Simulation summary

We ran HSE06 on r2SCAN geometries on an In atom (bonded to 5 O and 1 H; to 6 O without the defect; 2.21 Å from the defect) at an O vacancy holding two H (charge +2; as one H on metal and a hydroxyl; the missing O was bonded to 1 In and 2 Ga; nearest metals Ga at 1.9 Å, Ga at 2.1 Å, In at 2.3 Å, Zn at 2.9 Å and Zn at 3.1 Å) in amorphous InGaZnO4 (remark: such values missed their lab check, which had only other elements; a learned potential made the glass; includes a lasting rearrangement of the glass; the sign means little, as η is near 1) and found that its quadrupole coupling C_Q of ¹¹⁵In is -240 MHz.